According to r²SCAN+rVV10, CdS$_2$O$_3$·2H$_2$O in P2$_1$/c has a n(O 2p) per atom summed over filled states of 4.9 and an occupied O 2p band center relative to the valence band maximum of -3.83 eV.

According to r²SCAN, ScPt2 in C2/m has a n(Sc 3d) per atom summed over filled states of 1.8, an occupied Sc 3d band centre relative to E$_F$ of -3.13 eV, a n(Pt 5d) per atom summed over filled states of 9.0 and an occupied Pt 5d band centre relative to E$_F$ of -3.47 eV.

According to r²SCAN+rVV10, NdBr2F in R3m has a n(Nd 5d) per atom summed over filled states of 1.2, an occupied Nd 5d band center relative to the valence band maximum of -2.59 eV, a n(Br 4p) per atom summed over filled states of 5.4, an occupied Br 4p band center relative to the valence band maximum of -1.17 eV, a n(F 2p) per atom summed over filled states of 5.5 and an occupied F 2p band center relative to the valence band maximum of -4.64 eV.

According to r²SCAN, Sc$_2$TiGaN in P4/mmm has a n(Sc 3d) per atom summed over filled states of 1.8, an occupied Sc 3d band centre relative to E$_F$ of -2.40 eV, a n(Ti 3d) per atom summed over filled states of 2.7, an occupied Ti 3d band centre relative to E$_F$ of -1.92 eV, a n(Ga 4s) per atom summed over filled states of 1.2 and an occupied Ga 4s band centre relative to E$_F$ of -6.83 eV.

According to r²SCAN, ScTiN$_2$ in P4/mmm has a n(Sc 3d) per atom summed over filled states of 1.5, an occupied Sc 3d band centre relative to E$_F$ of -4.36 eV, a n(Ti 3d) per atom summed over filled states of 2.4, an occupied Ti 3d band centre relative to E$_F$ of -3.78 eV, a n(N 2p) per atom summed over filled states of 4.2 and an occupied N 2p band centre relative to E$_F$ of -4.63 eV.

According to r²SCAN+rVV10, TlMoO2F3 in Imma has a n(O 2p) per atom summed over filled states of 4.5, an occupied O 2p band center relative to the valence band maximum of -2.10 eV, a n(F 2p) per atom summed over filled states of 5.5 and an occupied F 2p band center relative to the valence band maximum of -3.26 eV.

According to r²SCAN, Cu$_{12}$VAs$_3$S$_{16}$ in R3c has a n(As 4p) per atom summed over filled states of 2.7, a n(S 3p) per atom summed over filled states of 4.7 and an occupied S 3p band center relative to the valence band maximum of -4.22 eV.

At the r²SCAN+rVV10 level, C$_4$H$_{14}$Cl$_4$N$_2$Pd in P2$_1$/c shows a n(N 2p) per atom summed over filled states of 3.9, an occupied N 2p band center relative to the valence band maximum of -8.43 eV, a n(H 1s) per atom summed over filled states of 0.6, an occupied H 1s band center relative to the valence band maximum of -6.55 eV, a n(Pd 4d) per atom summed over filled states of 8.8 and an occupied Pd 4d band center relative to the valence band maximum of -1.73 eV.

At the r²SCAN level, Ca3Co8B6 in Fmmm shows a n(Co 3d) per atom summed over filled states of 7.9, an occupied Co 3d band centre relative to E$_F$ of -1.93 eV, a n(B 2p) per atom summed over filled states of 2.7 and an occupied B 2p band centre relative to E$_F$ of -3.66 eV.

At the r²SCAN level, Ti$_2$TaPb in P4/mmm shows a n(Ti 3d) per atom summed over filled states of 2.9, an occupied Ti 3d band centre relative to E$_F$ of -1.33 eV, a n(Ta 5d) per atom summed over filled states of 4.2, an occupied Ta 5d band centre relative to E$_F$ of -1.42 eV, a n(Pb 6s) per atom summed over filled states of 1.5 and an occupied Pb 6s band centre relative to E$_F$ of -9.46 eV.

At the r²SCAN level, Sc$_2$CoAl$_4$Si$_2$ in I4/mmm shows a n(Si 3p) per atom summed over filled states of 3.2 and an occupied Si 3p band centre relative to E$_F$ of -3.14 eV.

According to r²SCAN, BiInSbO6 in P42nm has a n(Bi 6s) per atom summed over filled states of 1.5, an occupied Bi 6s band centre relative to E$_F$ of -9.07 eV, a n(Bi 6p) per atom summed over filled states of 1.2, an occupied Bi 6p band centre relative to E$_F$ of -5.10 eV, a n(In 5s) per atom summed over filled states of 0.5 and an occupied In 5s band centre relative to E$_F$ of -6.28 eV.

According to r²SCAN+rVV10, C$_{12}$H$_{15}$NOS in P$\bar{1}$ has a n(N 2p) per atom summed over filled states of 3.7, an occupied N 2p band center relative to the valence band maximum of -6.43 eV, a n(S 3p) per atom summed over filled states of 3.9 and an occupied S 3p band center relative to the valence band maximum of -3.11 eV.

At the r²SCAN level, Ag$_2$PdF$_4$ in P2$_1$/c shows a n(Ag 4d) per atom summed over filled states of 9.9, an occupied Ag 4d band center relative to the valence band maximum of -1.47 eV, a n(Pd 4d) per atom summed over filled states of 8.4, an occupied Pd 4d band center relative to the valence band maximum of -2.14 eV, a n(F 2p) per atom summed over filled states of 5.6 and an occupied F 2p band center relative to the valence band maximum of -4.59 eV.

According to r²SCAN+rVV10, CdIBr in P3m1 has a n(Cd 4d) per atom summed over filled states of 10, an occupied Cd 4d band center relative to the valence band maximum of -7.76 eV, a n(I 5p) per atom summed over filled states of 5.5, an occupied I 5p band center relative to the valence band maximum of -1.49 eV, a n(Br 4p) per atom summed over filled states of 5.6 and an occupied Br 4p band center relative to the valence band maximum of -2.21 eV.

According to r²SCAN, CrNi$_{12}$Cu$_3$ in P4/mmm has a n(Cr 3d) per atom summed over filled states of 5.1, an occupied Cr 3d band centre relative to E$_F$ of -2.55 eV, a n(Ni 3d) per atom summed over filled states of 8.8, an occupied Ni 3d band centre relative to E$_F$ of -2.02 eV, a n(Cu 3d) per atom summed over filled states of 9.7 and an occupied Cu 3d band centre relative to E$_F$ of -3.04 eV.

According to r²SCAN+rVV10, C18H22NiO14 in P-1 has a n(Ni 3d) per atom summed over filled states of 8.2, an occupied Ni 3d band center relative to the valence band maximum of -1.01 eV, a n(H 1s) per atom summed over filled states of 0.5, an occupied H 1s band center relative to the valence band maximum of -6.44 eV, a n(C 2p) per atom summed over filled states of 2.6 and an occupied C 2p band center relative to the valence band maximum of -5.14 eV.

According to r²SCAN, Hf$_2$Pd$_2$Ge in P4/mbm has a n(Ge 4p) per atom summed over filled states of 3.0 and an occupied Ge 4p band centre relative to E$_F$ of -3.32 eV.

At the r²SCAN level, CaFeSn$_3$ in I4mm shows a n(Fe 3d) per atom summed over filled states of 6.9, an occupied Fe 3d band centre relative to E$_F$ of -2.25 eV, a n(Sn 5s) per atom summed over filled states of 1.6, an occupied Sn 5s band centre relative to E$_F$ of -7.23 eV, a n(Sn 5p) per atom summed over filled states of 2.9 and an occupied Sn 5p band centre relative to E$_F$ of -2.81 eV.

According to r²SCAN, Gd5Sn4 in Pnma has a n(Gd 5d) per atom summed over filled states of 2.1, an occupied Gd 5d band centre relative to E$_F$ of -1.78 eV, a n(Gd 4f) per atom summed over filled states of 7.0, an occupied Gd 4f band centre relative to E$_F$ of -5.59 eV, a n(Sn 5s) per atom summed over filled states of 1.3 and an occupied Sn 5s band centre relative to E$_F$ of -7.34 eV.

According to r²SCAN+rVV10, Ru(CO)$_3$(BF$_4$)$_2$·3H$_2$O in R$\bar{3}$ has a n(C 2p) per atom summed over filled states of 2.1, an occupied C 2p band center relative to the valence band maximum of -4.68 eV, a n(O 2p) per atom summed over filled states of 4.6, an occupied O 2p band center relative to the valence band maximum of -4.36 eV, a n(F 2p) per atom summed over filled states of 5.6 and an occupied F 2p band center relative to the valence band maximum of -2.96 eV.

At the r²SCAN level, Sc$_3$Au$_4$Si$_4$ in Immm shows a n(Sc 3d) per atom summed over filled states of 1.9, an occupied Sc 3d band centre relative to E$_F$ of -2.38 eV, a n(Au 5d) per atom summed over filled states of 9.6, an occupied Au 5d band centre relative to E$_F$ of -6.06 eV, a n(Si 3p) per atom summed over filled states of 3.3 and an occupied Si 3p band centre relative to E$_F$ of -4.01 eV.

At the r²SCAN+rVV10 level, C$_{24}$H$_{26}$CuO$_4$ in P$\bar{1}$ shows a n(Cu 3d) per atom summed over filled states of 9.2, an occupied Cu 3d band center relative to the valence band maximum of -2.44 eV, a n(H 1s) per atom summed over filled states of 0.7, an occupied H 1s band center relative to the valence band maximum of -5.73 eV, a n(C 2p) per atom summed over filled states of 2.8 and an occupied C 2p band center relative to the valence band maximum of -5.19 eV.

According to r²SCAN+U, Ba$_2$Y$_2$CuPtO$_8$ in Pnma has a n(Ba 5p) per atom summed over filled states of 5.9, an occupied Ba 5p band center relative to the valence band maximum of -11.33 eV, a n(Y 4d) per atom summed over filled states of 1.3, an occupied Y 4d band center relative to the valence band maximum of -3.37 eV, a n(Cu 3d) per atom summed over filled states of 9.2 and an occupied Cu 3d band center relative to the valence band maximum of -4.17 eV.